Simulation summary

Compound & Symmetry & Case & Method & Remark & Surface energy γ [J/m²] \\
\hline
MnHgTe$_{2}$(11-20) surface & R-3m & slab thickness = 5.7 Å & DFT-HSE06 & doubtful: it includes the strain energy of another functional's geometry & 0.33 \\
GdMnO3 & Pnma & (100) surface, 11.1 Å film & PET-OMat-S (machine-learned potential) & not the ground state & 0.92 \\